DFT results

SnCa<sub>5</sub>Te<sub>6</sub> in #12, electron carriers; HSE06 + SOC; max. power factor/τ (T = 300 K): 10 ×10¹⁰ W/(m K² s); max. power factor/τ (T = 600 K): 27 ×10¹⁰ W/(m K² s); max. power factor/τ (T = 900 K): 45 ×10¹⁰ W/(m K² s)